First-principles data

[r²SCAN+rVV10] C4H4CoN2O6V2 (#15): rms displacement along one axis at 0 K (Co) = 0.043 Å, rms displacement along one axis at 0 K (V) = 0.038 Å, rms displacement along one axis at 0 K (C) = 0.067 Å, rms displacement along one axis at 0 K (O) = 0.062 Å, rms displacement along one axis at 0 K (N) = 0.061 Å, rms displacement along one axis at 0 K (H) = 0.140 Å
[r2SCAN meta-GGA] RbCuO (#139): rms displacement along one axis at 0 K (Rb) = 0.052 Å, rms displacement along one axis at 0 K (Cu) = 0.050 Å, rms displacement along one axis at 0 K (O) = 0.065 Å
[r2SCAN meta-GGA] CuMg2InS4 (I-42m): rms displacement along one axis at 0 K (Cu) = 0.056 Å, rms displacement along one axis at 0 K (Mg) = 0.059 Å, rms displacement along one axis at 0 K (In) = 0.041 Å, rms displacement along one axis at 0 K (S) = 0.053 Å
[r2SCAN meta-GGA] MgZnS2 (#156): rms displacement along one axis at 0 K (Mg) = 0.059 Å, rms displacement along one axis at 0 K (Zn) = 0.049 Å, rms displacement along one axis at 0 K (S) = 0.052 Å